Formula; Symmetry; Method; PbSnSe3–SrSnSe3 mixing energy (Amm2 endmembers as reference) [meV/atom]
SrPb2Sn3Se9; C2; DFT-PBEsol; 0.071